DFT results

crystal & system & functional & remark & infrared intensity (per cell, summed over both in-plane directions) [km/mol] \\
\hline
hydroxylated α-cristobalite SiO2(101) (single silanols, 4.9 OH/nm²) & band of the C-H stretch of CH3 bonded to N (the higher in wavenumber of 2 such; 4 modes per cell) at the reacting site after the step O-SiMe3* + Sn(NMe2)4 → O-Sn(NMe2)3* + SiMe3(NMe2) (earlier: SiMe3(NMe2) binds at O-H and loses NMe2 as HNMe2), 1.6 nm² cell & PBEsol & not checked against measurements; the product may have lower forms; rough, from few k-points & 92 \\